DFT results

the (100) BiInSe₃ surface [No. 62] (4.9 Å thick) was studied in PBEsol+D3(BJ), where its IP equals 5.41 eV.
the (110) Au₃Sn₂Sb₂ surface [No. 12] (4.0 Å thick) was studied in DFT-PBEsol, where its work function Φ equals 4.26 eV.
the (010) LiCaGaN₂ surface [No. 14] (13.8 Å thick) was studied in PBEsol+D3 (remark: doubtful: it includes the strain energy of another functional's geometry), where its E_surf equals 1.85 J/m².
Within r2SCAN+rVV10, PdCuZn₂ [No. 123] is found to have a D(E) averaged from about 0.4 eV below to about 0.4 eV above EF of 0.314 states/eV per atom.
Within DFT-PBEsol, Cd₃SSeTe [No. 9] is found to have a direction-averaged hole mass mh (harmonic mean) of 0.213 m0, a polycrystalline shear modulus in the Voigt-Reuss-Hill approximation of 15.08 GPa, a VRH-averaged elastic modulus E of 41.08 GPa, a Poisson's ratio from the Hill-averaged bulk and shear moduli of 0.361 and an aggregate compressional wave velocity VP of 3.540 km s⁻¹.
Within DFT-PBEsol, the (100) Cu₂InFeSe₄ surface [No. 121] (11.3 Å thick) is found to have an E_surf of 0.64 J/m².
the (100) BaPtAuBiSb surface [No. 11] (9.8 Å thick) was studied in DFT-r2SCAN, where its D(E) averaged from about 0.2 eV below to about 0.2 eV above EF equals 0.398 states/eV per atom.
Within DFT-HSE06, the (112̄0) ordered W₀.₂₅Mo₀.₇₅Ru surface [No. 187] (5.5 Å thick) is found to have a calculated band gap of 0.00 eV.
A H-for-O substitution in ceria (cerium dioxide) (1 of 32 replaced) was studied in DFT-r2SCAN, where its substitution energy E_sub equals 3.51 eV.
the (0001) PdAu₂Zn₂ surface [No. 166] (9.5 Å thick) was studied in DFT-HSE06, where its calculated band gap equals 0.00 eV.
Sc₄C₃ [No. 220] was studied in DFT-HSE06, where its lattice parameter a equals 7.194 Å, its density ρ equals 3.850 g/cm³, its average nearest-neighbor distance equals 2.245 Å and its average nearest-neighbor distance around Sc (CN = 3) equals 2.245 Å. In experiments on it, a = 7.208 Å (cubic, anti-Th3P4 type, metal-rich side, in equilibrium with Sc2C, diffraction).
Within OFR2, Cs₂AgAuCl₅F [No. 42] is found to have a CBM effective mass of 1.04 m0.
the (101̄0) AuCuSn₂ surface [No. 164] (11.0 Å thick) was studied in PET-OMAD-S (machine-learned potential), where its E_surf equals 0.74 J/m².
Within MS-PBEl, NiZnGa [No. 131] is found to have a D(E) averaged from about 0.4 eV below to about 0.4 eV above EF of 0.368 states/eV per atom.
the (101̄1) Li₂BaCd₂Ge₂ surface [No. 166] (11.7 Å thick) was studied in PET-MAD-S 1.6 (machine-learned potential), where its E_surf equals 0.73 J/m².
A W-for-Hf substitution in HfTi₅N₅ [No. 12] (1 of 4 replaced) was studied in DFT-HSE06 (remark: doubtful: it includes the strain energy of another functional's geometry), where its substitution energy E_sub equals 3.42 eV.
The neutral Al vacancy (site 9 of 9) in ordered In₀.₁Al₀.₉Sb [No. 1] (supercell of 40 atoms) was studied in DFT-r2SCAN, where its mean outward relaxation of the nearest neighbours around the defect equals -0.246 Å and its maximum change in position of a host atom equals 0.570 Å.
Within DFT-HSE06, holmium nickel borocarbide (HoNi₂B₂C) [No. 139] is found to have a D(E) averaged from about 0.2 eV below to about 0.2 eV above EF of 0.290 states/eV per atom, a spin polarization near the Fermi level of 21.01 % and a largest atomic spin magnetic moment of 3.999 μB.
Within B1WC, a neutral native Ge interstitial in VGeO₄ [No. 82] (supercell of 30 atoms) (remark: doubtful) is found to have a calculated maximum gap around the Fermi energy of 1.886 eV.
Within DFT-HSE06, the (001) ordered Cs₀.₂Rb₀.₈I surface [No. 71] (13.0 Å thick) is found to have a calculated lowest direct band-gap energy E_dir of 4.314 eV.
Within DFT-PBEsol, a neutral native O interstitial in double perovskite Sr₂CoNbO₆ [No. 225] (40-atom supercell, referenced to the pure elements) is found to have an energy of formation of 1.80 eV.
Within DFT-r2SCAN, ordered KIn₀.₅Ga₀.₅S₂ [No. 7] is found to have a density ρ of 2.986 g/cm³, an average nearest-neighbor distance of 2.512 Å, a lattice parameter a of 6.466 Å, a lattice constant b of 6.479 Å, a unit-cell edge length c of 12.23 Å and a β angle of the conventional unit cell of 121.9 degrees.
Cd₂Hg₄Se₃S₃ [No. 1] was studied in SOGGA11, where its formation energy equals -0.34 eV atom⁻¹.
Al substituting for Ga in Mg2RhGa [P63/mmc] (1 in 8) was studied in DFT-HSE06, where its D(E) averaged from about 0.4 eV below to about 0.4 eV above EF equals 0.449 states/eV per atom.
the (001) Ti₂Sn surface [No. 139] (13.5 Å thick) was studied in DFT-r2SCAN, where its E_surf equals 2.76 J/m².
B2 YAl was studied in HSE03, where its calculated band gap equals 0.00 eV.
Within DFT-HSE06, a Sb-for-P substitution (site 1 of 4) in ordered In₀.₇₅Ga₀.₂₅P₀.₅As₀.₅ [No. 160] (1 of 12 replaced) is found to have a calculated maximum gap around the Fermi energy of 0.605 eV and a calculated HOMO-LUMO energy gap ΔEHL of 0.605 eV.
Within DFT-r2SCAN, the (010) AuAsTe₄ surface [No. 12] (6.3 Å thick) is found to have an electron affinity (EA) of 4.96 eV.
Within HSE03, the (010) Ag₃MnF₇ surface [No. 8] (7.1 Å thick) (remark: doubtful: this k-mesh is coarse for a metal) is found to have an electron affinity (EA) of 5.06 eV.
Within DFT-HSE06, the neutral Sr vacancy in SrCaMgPSb [No. 36] (supercell of 30 atoms) is found to have a calculated maximum gap around the Fermi energy of 1.434 eV and a calculated HOMO-LUMO energy gap ΔEHL of 0.000 eV.
Within DFT-HSE06, a Zr-for-Bi substitution in Ca₂BiAsO₆ [No. 36] (1 of 4 replaced) is found to have a calculated maximum gap around the Fermi energy of 1.975 eV, a calculated HOMO-LUMO energy gap ΔEHL of 1.975 eV, a net spin magnetic moment per cell of 1 μB and a largest atomic spin magnetic moment of 0.245 μB.
the (100) ordered GeS₀.₅Te₀.₅ surface [No. 11] (5.8 Å thick) was studied in DFT-HSE06 (remark: doubtful: the cell's symmetry or starting geometry may have kept it from a lower structure), where its electron affinity (EA) equals 3.20 eV.